Simulation summary

When one impact of a neutral 50 eV Ar atom on α-cristobalite SiO2(101) with 4.9 single silanols per nm², after adding 2.5 HCl per nm² (incident along the normal, aimed at a point 0.1 Å from the highest Si atom, on a line that passes 1.16 Å from H 0.5 Å above the top and 0.81 Å from O 0.1 Å below the top, slab at 0 K, depths below the host's highest atom, negative above it) is calculated with r2SCAN molecular dynamics (remark: one trajectory, not a mean), the potential energy change at 0.8 fs is -0.01 eV, the potential energy change at 5 fs is 0.02 eV, the potential energy change at 9.2 fs is 0.25 eV, the potential energy change at 13.4 fs is 1.73 eV, the potential energy change at 17.6 fs is 8.01 eV and the potential energy change at 20.3 fs is 12.18 eV.
We ran r2SCAN molecular dynamics on one impact of a neutral 25 eV H atom on initially clean buckled-dimer Si(100)-p(2×2) with 13.5 F atoms added per nm² (incident along the normal, aimed at a point 0.1 Å from the highest Si atom, on a line that passes 1.30 Å from F 0.8 Å above the top and 1.50 Å from F 0.6 Å above the top, slab at 0 K, depths below the host's highest atom, negative above it) (remark: the pseudopotentials make the closest collision's repulsion too low; one trajectory, not a mean) and found that its potential energy change at 5.7 fs is 2.97 eV, its potential energy change at 6.7 fs is 0.53 eV, its potential energy change at 7.7 fs is 0.35 eV, its potential energy change at 8.6 fs is 0.51 eV and its potential energy change at 51.3 fs is 2.22 eV.
When the recoil ejection of O from the surface of H-terminated Si0.5Ge0.5(100)-(2×1), one H per dimer atom, with added O at 6.5 nm⁻² (kick along the outward normal to the O atom, which has 1 O-Ge and 1 O-Si bonds to the surface and lies 1.23 Å below the highest atom, 1.22 nm² cell at 0 K, one trajectory after a recoil of 11.4 eV) is calculated with r2SCAN molecular dynamics, the potential energy change at 4.67 fs is 1.15 eV, the potential energy change at 9.81 fs is 3.63 eV, the potential energy change at 14.9 fs is 5.60 eV, the potential energy change at 22.41 fs is 7.21 eV, the potential energy change at 31.24 fs is 7.89 eV and the potential energy change at 44.22 fs is 8.87 eV.
We ran r2SCAN molecular dynamics on one impact of a neutral 15 eV Ar atom on amorphous Al2O3 bearing F, in a rearranged configuration (incident along the normal, aimed at a point 0.1 Å from the middle of the widest gap between the top atoms, on a line that passes 0.39 Å from Al 1.4 Å below the top and 1.55 Å from O 0.9 Å below the top, slab at 0 K, depths below the host's highest atom, negative above it) (remark: one trajectory, not a mean; a learned potential made the glass) and found that its potential energy change at 1.3 fs is -0.03 eV, its potential energy change at 8.9 fs is -0.02 eV, its potential energy change at 16.6 fs is 0.38 eV, its potential energy change at 24.5 fs is 3.08 eV, its potential energy change at 32.4 fs is 9.17 eV and its potential energy change at 44.8 fs is 6.38 eV.